Simulation summary

At the SevenNet-0 (machine-learned potential) level, a neutral Al vacancy in AlN (F-43m) (32-atom cell, N-rich) shows a formation energy of 6.57 eV.